formula	symmetry	system	method	remark	defect formation energy [eV]
YPt6Ga	P4/mmm, No. 123	neutral Pt vacancy (VPt) (next to 8 Pt and 4 Y), 32-atom cell, from the pure elements	MACE-MPA-0 (machine-learned potential)	-	1.6
Mg15Mn	P-6m2	neutral Mg vacancy (site 5 of 5), 48-atom cell, Mg-rich	DFT-PBEsol	-	1.0
NbTi2Si3C6	P3m1	neutral Nb-on-Si antisite (site 1 of 3), 48-atom cell, from the pure elements	DFT-PBEsol	-	0.7
CuTi4InSe8	I-4m2, No. 119	neutral antisite In on the Ti sublattice (InTi), 28-atom cell, from the pure elements	PET-OMat-S (machine-learned potential)	-	1.9
LaIrSb	P31m, No. 157	neutral antisite Sb on the Ir sublattice (SbIr) (next to 6 La and 3 Sb), 27-atom cell, from the pure elements	DFT-HSE06	doubtful: it includes the strain energy of another functional's geometry	1.3
ordered Cd0.4Zn0.6S0.4Se0.6	Cm, No. 8	neutral antisite S on the Se sublattice (SSe) (next to 4 Zn), 30-atom cell, from the pure elements	DFT (LDA)	doubtful: it includes the strain energy of another functional's geometry	-0.3
Mg2ScCu9	C2/m, No. 12	neutral antisite Cu on the Mg sublattice (CuMg), 36-atom cell, from the pure elements	DFT-PBEsol	-	0.8
ScZnGaAl	Pmmm, No. 47	neutral antisite Al on the Sc sublattice (AlSc), 32-atom cell, from the pure elements	BEEF-vdW	doubtful: it includes the strain energy of another functional's geometry	2.6
Mg2HfPd9	P4/mmm, No. 123	neutral antisite Pd on the Mg sublattice (PdMg), 48-atom cell, from the pure elements	r2SCAN+SOC	doubtful: it includes the strain energy of another functional's geometry	1.6
ordered ScAs0.25Sb0.75	Cmmm, No. 65	neutral H interstitial (H_{i}), 32-atom cell, from the pure elements	OFR2	doubtful: it includes the strain energy of another functional's geometry	0.9
ordered Mg0.5Cd0.5S0.75Te0.25	R3m, No. 160	neutral Cd vacancy (VCd) (site 1 of 2), 32-atom cell, from the pure elements	DFT (LDA)	doubtful: it includes the strain energy of another functional's geometry	3.7
ordered HfSnS1.5Se2.5	P3m1, No. 156	neutral interstitial Hf (Hf_{i}), 36-atom cell, from the pure elements	revTPSS	doubtful: it includes the strain energy of another functional's geometry	-2.5
Sr2CaAu2	P4/mbm, No. 127	neutral Au vacancy (VAu), 40-atom cell, from the pure elements	MS-B86bl	doubtful: it includes the strain energy of another functional's geometry	1.6
Zr2IrCo	R-3m	neutral Ir vacancy, 32-atom cell, from the pure elements	SevenNet-l3i5 (machine-learned potential)	-	2.4
InGa2Al4N7	R3m	neutral Al vacancy (site 4 of 4), 42-atom cell, from the pure elements	mBEEF	doubtful: it includes the strain energy of another functional's geometry	9.0
Hf2TiGeO8	P2/m	neutral O vacancy (next to 1 Ge and 2 Hf), 24-atom cell, from the pure elements	SevenNet-0 (machine-learned potential)	-	5.1
In5GaAl2As8	Pm	neutral In vacancy (site 3 of 5), 32-atom cell, from the pure elements	DFT-HSE06	doubtful: it includes the strain energy of another functional's geometry	4.1
ordered In0.5Ga0.5P0.25Sb0.75	Amm2, No. 38	neutral antisite P on the Ga sublattice (PGa) (next to 4 Sb), 32-atom cell, from the pure elements	SCAN	doubtful: it includes the strain energy of another functional's geometry	1.7
TlAsSe3	P21, No. 4	neutral As vacancy (VAs), 40-atom cell, from the pure elements	r2SCAN+SOC	doubtful: it includes the strain energy of another functional's geometry	1.1
PbGaBO4	Pnma	neutral B vacancy, 28-atom cell, from the pure elements	PET-OMat-S (machine-learned potential)	-	10.2
RuAgF6	R-3, No. 148	neutral Ru vacancy (VRu), 32-atom cell, from the pure elements	DFT-HSE06	doubtful: it includes the strain energy of another functional's geometry	11.5
MoSi5C6	P3m1, No. 156	neutral Si vacancy (VSi) (site 3 of 5), 48-atom cell, from the pure elements	PET-MAD-S 1.6 (machine-learned potential)	-	7.5
Rb2CdCl2Br2	I4/mmm, No. 139	neutral Rb vacancy (VRb), 35-atom cell, from the pure elements	DFT-PBEsol	-	4.9
Zr3WN6	Cmc21, No. 36	neutral Zr vacancy (VZr) (site 1 of 2), 40-atom cell, from the pure elements	optB86b-vdW	doubtful: it includes the strain energy of another functional's geometry	12.3
NiAl7	Fm-3m, No. 225	neutral Al vacancy (VAl) (next to 12 Al), 64-atom cell, Al-rich	DFT-HSE06	doubtful: it includes the strain energy of another functional's geometry	0.5
ordered CdS0.25Se0.625Te0.125	Cm, No. 8	neutral antisite Te on the Se sublattice (TeSe) (site 5 of 5), 32-atom cell, from the pure elements	PET-OMat-S (machine-learned potential)	-	0.4
Mg2Cu5Ga4	Fmmm, No. 69	neutral Cu vacancy (VCu) (site 3 of 3), 33-atom cell, from the pure elements	DFT-HSE06	doubtful: it includes the strain energy of another functional's geometry	0.6
Sn2BiSb3Te8	Cm, No. 8	neutral antisite Sn on the Te sublattice (SnTe) (site 7 of 8), 42-atom cell, from the pure elements	rVV10	-	1.3
A15 W3Si	Pm-3n	neutral W vacancy, 32-atom cell, Si-rich	r2SCAN+D3(BJ)+SOC	-	1.8
MgCd3Zn2O6	Pm	neutral Zn-on-Cd antisite (site 2 of 3), 24-atom cell, from the pure elements	vdW-DF2	doubtful: it includes the strain energy of another functional's geometry	-1.7
YRuGa5	P4/mmm, No. 123	neutral He interstitial (He_{i}), 28-atom cell, from the pure elements	MS-B86bl	doubtful: it includes the strain energy of another functional's geometry	1.3
Y8P3Se4S	R-3m	neutral P interstitial, 32-atom cell, from the pure elements	DFT-PBEsol	-	2.4